## Mg2GaSbO6 (R3, No. 146)
r2SCAN meta-GGA results
density: 5.38 g/cm³
energy above competing phases: 28 meV/atom
cohesive energy: 4.87 eV/atom